DFT results

| Crystal | Symmetry | System | Functional | Remark | net magnetization [μB per atom] |
|---|---|---|---|---|---|
| CoPt2Ni intermetallic | - | (100) surface slab, t_film ≈ 9 Å, surface ∥ parent {110}_tet, Sn replacing the outermost Pt | PBEsol | - | 0.54 |
| vanadium iron antimonide (VFeSb) | P6_3/mmc, hexagonal | (11-20) facet, t_film = 4.3 Å | r²SCAN | doubtful | 0.18 |
| lead manganese bromide (PbMnBr4) | P2/m, monoclinic | - | r²SCAN+D3(BJ) | - | 0.83 |
| MnNi5 intermetallic | Cmmm, orthorhombic | (010) facet, t_film = 5.2 Å | r²SCAN | - | 1.29 |
| chromium zirconium tantalum carbide (CrZrTaC3) | Imm2, orthorhombic | (010) facet, t_film = 4.5 Å | PBEsol | - | 0.11 |
| SrVZnF6 | P312 | (11-20) surface, 8.1 Å film | r²SCAN+rVV10 | - | 0.33 |
| RhMn3Te8 | R-3m | sheet, 1 layer | PBEsol+SOC | - | 0.69 |
| BaSrOsRhO6 | R3 | - | HSE06 | - | 0.30 |